{"formula": "a C dangling bond (backed by three Si) near the interface of SiO2 on the polar faces of 4H-SiC", "case": "0.8 Å into the 4H-SiC from interface 2, the C face, (000-1), of 4H-SiC against SiO2, total charge +1, reaction: among the atoms of C-H + H in a bond of the channel, a step that breaks C-H and Si-H and forms C-H and C-Si", "xc": "HSE06 hybrid DFT", "remark": "one path at one site in one model; the products have a lower arrangement; this method missed its lab check", "energy of final state w.r.t. neutral dangling bond + gas-phase H₂ + hole at the valence band top of 4H-SiC [eV]": -1.97}